Simulation summary

According to r2SCAN, ordered Ga₀.₂Al₀.₈As₀.₄Sb₀.₆ (I-4m2, #119) has an elastic constant C13 of 45.00 GPa, an elastic constant C33 of 95.15 GPa, an elastic constant C44 of 45.52 GPa, a Poisson's ratio (Hill average) of 0.254, a Vickers hardness (empirical estimate) of 5.498 GPa and a longitudinal speed of sound in a polycrystal of 5.069 km/s.
According to rigid-ion Morse (force field), SrCu2O2 (I41/amd) (-0.8% uniaxial strain along [110]) (remark: doubtful: it relaxed to a cell whose proportions differ from the given one's by over 8%) has an energy relative to the unstrained cell of 0.132 meV/atom and a uniaxial stress, positive in tension of -0.380 GPa.
According to PBEsol, SnGe7C2 (I-4m2) (+2% biaxial strain in the (100) plane, other dimensions held) (remark: doubtful) has a density of states within about 0.2 eV of the Fermi level of 0.199 states/eV per atom.
At the HSE12 level, vanadium(IV) telluride (VTe₂) (P-3m1, #164) shows a largest spin moment on one atom of 1.979 μB.
According to MACE-MPA-0 (machine-learned potential), Ta₂NiAl₃ (R-3m, #166) has a shear modulus (Hill average) of 113.2 GPa, a Young's modulus (Hill average) of 282.8 GPa, an elastic constant C11 of 342.9 GPa, an elastic constant C12 of 115.6 GPa, an elastic constant C13 of 106.7 GPa and an elastic constant C33 of 350.4 GPa.
At the r2SCAN level, SnZn₃Se₂Te₂ (Amm2, #38) shows a volume of 27.5 Å³/atom.
At the SevenNet-l3i5 (machine-learned potential) level, RbBa₂TaO₅ (Immm, #71) (remark: without LO-TO splitting) shows a highest zone-center phonon frequency of 645 cm-1.
At the PET-OMat-S (machine-learned potential) level, CaRh₂GaSi (I4mm, #107) (under 10 GPa) shows a volume of 16.4 Å³/atom.